At the HSEsol+SOC level, Ca4Au4Sb3As in Imm2 shows a calculated band gap of 0.00 eV.

At the HSE06 level, orthorhombic La$_4$Au$_3$Ge in #25 shows a calculated band gap of 0.00 eV.

At the TASK level, trigonal B$_3$N$_2$As in #156 shows a calculated band gap of 0.00 eV.

At the r²SCANh level, cubic Ba$_2$TlTaO$_6$ in #225 shows a calculated band gap of 3.82 eV.